{"formula": "regular Si-N bond near the interface of nitrided SiO2 on the polar faces of 4H-SiC", "case": "1.6 Å into the amorphous SiO2 from interface 1, the Si face, (0001), of 4H-SiC against nitrided SiO2, total charge 0, reaction: Si-N + HF → Si-F + H-N", "xc": "HISS", "remark": "one path at one site in one model; may include a change elsewhere in the stack; not checked against measurements", "initial-state energy, E_IS, with the lone neutral site and HF in the gas phase as the energy zero [eV]": -0.24, "energy of the transition state with respect to the neutral site plus free HF [eV]": 1.09, "final-state energy relative to the isolated neutral site and gas-phase HF [eV]": -0.39}
{"formula": "an O vacancy near the interface of orthorhombic Hf0.5Zr0.5O2(100) on amorphous SiO2", "case": "5.0 Å into the amorphous SiO2 from interface 1, total charge 0, reaction: Si-Si + HF → Si-F + H-Si", "xc": "r2SCAN", "remark": "one path at one site in one model; may include a change elsewhere in the stack; not checked against measurements", "initial-state energy, E_IS, with the lone neutral site and HF in the gas phase as the energy zero [eV]": -0.42, "energy of the transition state with respect to the neutral site plus free HF [eV]": 0.84, "final-state energy relative to the isolated neutral site and gas-phase HF [eV]": -2.23}